Ni3PdTl8 (Pm-3m, No. 221) | r2SCAN | volumetric mass density: 11.82 g/cm3 | average nearest-neighbour interatomic distance: 2.786 Å | cell parameter a: 6.458 Å | mean distance d_avg of the 10 nearest atoms from the Tl site: 3.056 Å
CaCuGe (P63/mmc, No. 194) | PBEsol | volumetric mass density: 5.013 g/cm3 | average nearest-neighbour interatomic distance: 2.648 Å | cell parameter a: 4.206 Å | c-axis length: 7.621 Å | mean distance d_avg of the 3 nearest atoms from the Cu site: 2.428 Å
Zr2TiGeO8 (Pmmm, No. 47) | r2SCAN | volumetric mass density: 5.191 g/cm3 | average nearest-neighbour interatomic distance: 1.991 Å | cell parameter a: 3.092 Å | b lattice parameter: 6.671 Å | c-axis length: 6.682 Å | average distance between Zr and its 6 nearest neighbours: 2.060 Å
MoPdGe (P-62m, No. 189) | r2SCAN | volumetric mass density: 10.07 g/cm3 | average nearest-neighbour interatomic distance: 2.490 Å | cell parameter a: 6.323 Å | c-axis length: 3.930 Å | mean distance d_avg of the 11 nearest atoms from the Mo site: 2.853 Å
LuMoN3 (Ama2) | HSE06 | volumetric mass density: 7.418 g/cm3 | average nearest-neighbour interatomic distance: 1.919 Å | cell parameter a: 3.677 Å | b lattice parameter: 14.39 Å | c-axis length: 5.297 Å | mean distance d_avg of the 6 nearest atoms from the Lu site: 2.355 Å
ZnP2 (P-3m1, No. 164) | r2SCAN+rVV10 | volumetric mass density: 4.512 g/cm3 | average nearest-neighbour interatomic distance: 2.434 Å | cell parameter a: 3.382 Å | c-axis length: 4.731 Å | mean distance d_avg of the 12 nearest atoms from the Zn site: 2.988 Å [experiment: ZnP2 (β, monoclinic, P21/c): density 3.55 g/cm³]
V3Fe (Pm-3n, No. 223), biaxial ε∥ = -1.5%, (001) plane | r2SCAN | volumetric mass density: 7.200 g/cm3 | average nearest-neighbour interatomic distance: 2.354 Å | shortest center-to-vertex distance in the V coordination polyhedron: 2.273 Å | maximum distance from V to its first-shell neighbors: 2.830 Å | out-of-plane strain ε⊥ for the (001) orientation: 0.942 %
ordered Ga0.6Al0.4As (R3m, No. 160) | r2SCAN | volumetric mass density: 4.643 g/cm3 | average nearest-neighbour interatomic distance: 2.454 Å | cell parameter a: 4.012 Å | c-axis length: 49.10 Å | mean distance d_avg of the 4 nearest atoms from the As site: 2.456 Å
AlGaNb2O8 (Cm, No. 8) | r2SCAN | volumetric mass density: 4.692 g/cm3 | average nearest-neighbour interatomic distance: 1.873 Å | cell parameter a: 12.30 Å | b lattice parameter: 3.785 Å | c-axis length: 6.552 Å | β angle of the conventional unit cell: 107.8 °
beta-W, biaxial ε∥ = -0.75%, (001) plane | r2SCAN | volumetric mass density: 19.15 g/cm3 | average nearest-neighbour interatomic distance: 2.588 Å | shortest center-to-vertex distance in the W coordination polyhedron: 2.507 Å | maximum distance from W to its first-shell neighbors: 3.094 Å | out-of-plane strain ε⊥ for the (001) orientation: 0.363 % [experiment: unstrained W (β (A15, Cr3Si type), Pm-3n): density 19.1 g/cm³ (pycnometric)]
Zr2TiPt (P4/mmm, No. 123) | r2SCAN | volumetric mass density: 9.207 g/cm3 | average nearest-neighbour interatomic distance: 2.902 Å | cell parameter a: 3.337 Å | c-axis length: 6.891 Å | mean distance d_avg of the 8 nearest atoms from the Pt site: 2.882 Å
PtAu2 (C2/m, No. 12) | r2SCAN | volumetric mass density: 19.52 g/cm3 | average nearest-neighbour interatomic distance: 2.847 Å | cell parameter a: 9.072 Å | b lattice parameter: 4.034 Å | c-axis length: 5.780 Å | β angle of the conventional unit cell: 108.7 °
InAl5N6 (P31m, No. 157) | r2SCAN | volumetric mass density: 4.145 g/cm3 | average nearest-neighbour interatomic distance: 1.905 Å | cell parameter a: 5.500 Å | c-axis length: 5.103 Å | mean distance d_avg of the 4 nearest atoms from the In site: 2.142 Å
In4Sb3Bi (Amm2) | r2SCAN | volumetric mass density: 5.948 g/cm3 | average nearest-neighbour interatomic distance: 2.850 Å | cell parameter a: 4.667 Å | b lattice parameter: 9.364 Å | c-axis length: 13.21 Å | mean distance d_avg of the 4 nearest atoms from the Sb site: 2.850 Å
BeCd3S2Se2 (R3m, No. 160) | r2SCAN | volumetric mass density: 4.891 g/cm3 | average nearest-neighbour interatomic distance: 2.417 Å | cell parameter a: 4.063 Å | c-axis length: 40.49 Å | mean distance d_avg of the 4 nearest atoms from the Cd site: 2.563 Å
Nb2RuAg (P4/mmm, No. 123) | r2SCAN | volumetric mass density: 10.05 g/cm3 | average nearest-neighbour interatomic distance: 2.843 Å | cell parameter a: 4.036 Å | c-axis length: 4.005 Å | mean distance d_avg of the 12 nearest atoms from the Ag site: 2.846 Å
Pd3Zn (P-6m2) | r2SCAN | volumetric mass density: 10.94 g/cm3 | average nearest-neighbour interatomic distance: 2.630 Å | cell parameter a: 2.795 Å | c-axis length: 8.626 Å | mean distance d_avg of the 12 nearest atoms from the Pd site: 2.765 Å
GaSiCN (P3m1) | r2SCAN | volumetric mass density: 4.768 g/cm3 | average nearest-neighbour interatomic distance: 1.854 Å | cell parameter a: 3.118 Å | c-axis length: 5.123 Å | mean distance d_avg of the 4 nearest atoms from the Ga site: 1.968 Å
Rb3TaTeSePo2 (Cm) | r2SCAN | volumetric mass density: 5.059 g/cm3 | average nearest-neighbour interatomic distance: 2.879 Å | cell parameter a: 8.972 Å | b lattice parameter: 13.10 Å | c-axis length: 7.433 Å | β angle of the conventional unit cell: 127.0 °
K2Li2TiS4 (C222, No. 21) | r2SCAN | volumetric mass density: 2.045 g/cm3 | average nearest-neighbour interatomic distance: 2.546 Å | cell parameter a: 5.856 Å | b lattice parameter: 12.77 Å | c-axis length: 5.823 Å | mean distance d_avg of the 3 nearest atoms from the S site: 2.381 Å
Al3GaN2PAs (Cm, No. 8) | r2SCAN | volumetric mass density: 3.836 g/cm3 | average nearest-neighbour interatomic distance: 2.076 Å | cell parameter a: 7.013 Å | b lattice parameter: 7.098 Å | c-axis length: 6.063 Å | β angle of the conventional unit cell: 125.3 °
Sr2YAgTe4 (P2/m) | r2SCAN | volumetric mass density: 5.501 g/cm3 | average nearest-neighbour interatomic distance: 3.156 Å | cell parameter a: 7.855 Å | b lattice parameter: 4.552 Å | c-axis length: 7.919 Å | β angle of the conventional unit cell: 109.8 °
CaCu3Si (I4mm) | r2SCAN | volumetric mass density: 5.306 g/cm3 | average nearest-neighbour interatomic distance: 2.469 Å | avg. 1NN shell distance (Cu site): 2.323 Å
CaIn2O4 (Cmcm, No. 63) | r2SCAN | volumetric mass density: 6.261 g/cm3 | average nearest-neighbour interatomic distance: 2.168 Å | cell parameter a: 3.202 Å | b lattice parameter: 10.57 Å | c-axis length: 10.46 Å | mean distance d_avg of the 6 nearest atoms from the In site: 2.203 Å
La2PdPt (Amm2, No. 38) | r2SCAN | volumetric mass density: 9.457 g/cm3 | average nearest-neighbour interatomic distance: 3.052 Å | cell parameter a: 4.586 Å | b lattice parameter: 3.988 Å | c-axis length: 11.12 Å | mean distance d_avg of the 9 nearest atoms from the Pt site: 3.095 Å
TaPt3 (Pm-3m) | r2SCAN | volumetric mass density: 20.32 g/cm3 | average nearest-neighbour interatomic distance: 2.808 Å | cell parameter a: 3.971 Å | mean distance d_avg of the 12 nearest atoms from the Pt site: 2.808 Å
CaPbMo2O8 (I-4, No. 82) | PBEsol | volumetric mass density: 5.697 g/cm3 | average nearest-neighbour interatomic distance: 1.902 Å | cell parameter a: 5.328 Å | c-axis length: 11.65 Å | average distance between Ca and its 8 nearest neighbours: 2.486 Å | average distance between Pb and its 8 nearest neighbours: 2.566 Å
PbSn4Se5 (R-3m, No. 166) | r2SCAN | volumetric mass density: 6.458 g/cm3 | average nearest-neighbour interatomic distance: 3.017 Å | cell parameter a: 4.277 Å | c-axis length: 52.42 Å | mean distance d_avg of the 6 nearest atoms from the Se site: 3.025 Å
CsGeSeS2 (P1, No. 1) | r2SCAN | volumetric mass density: 3.503 g/cm3 | average nearest-neighbour interatomic distance: 2.467 Å | cell parameter a: 7.037 Å | b lattice parameter: 7.183 Å | c-axis length: 7.446 Å | average distance from Se to the nearest atom: 2.325 Å
LaZnSbN (R3m, No. 160) | r2SCAN | volumetric mass density: 6.112 g/cm3 | average nearest-neighbour interatomic distance: 2.224 Å | cell parameter a: 4.028 Å | c-axis length: 19.72 Å | mean distance d_avg of the 3 nearest atoms from the Sb site: 2.691 Å
PtRhCu6 (P4/mmm) | r2SCAN | volumetric mass density: 11.45 g/cm3 | average nearest-neighbour interatomic distance: 2.583 Å | cell parameter a: 3.669 Å | c-axis length: 7.322 Å | mean distance d_avg of the 12 nearest atoms from the Rh site: 2.584 Å
Ga2InAs3 (P3m1, No. 156) | r2SCAN | volumetric mass density: 5.381 g/cm3 | average nearest-neighbour interatomic distance: 2.480 Å | cell parameter a: 4.110 Å | c-axis length: 10.11 Å | mean distance d_avg of the 4 nearest atoms from the In site: 2.592 Å